First-principles data

At the HSE06 level, the In_Si–In_Si center in c-Si (charge -1, spin 1/2, about D3d symmetry, nucleus: Si with 4 Si at 2.34 to 2.36 Å, 7.55 Å from the atom with the most spin, mean of 6 alike) (remark: the isotropic part lacks core polarization) shows an isotropic ²⁹Si hyperfine coupling a of -3.88 MHz and an axial ²⁹Si hyperfine coupling b (A∥ = a + 2b) of -0.92 MHz.

According to r2SCAN on HSE06 geometries, the N_C–V_Si center in 4H-SiC (4H polytype, charge -1, spin 1, on the hexagonal site of C and the quasi-cubic site of Si, about Cs symmetry, nucleus: Si with 4 C at 1.84 to 1.90 Å, 1.84 Å from the atom with the most spin, mean of 2 alike) (remark: the isotropic part lacks core polarization) has an isotropic ²⁹Si hyperfine coupling a of 10.8 MHz and an axial ²⁹Si hyperfine coupling b (A∥ = a + 2b) of -0.72 MHz.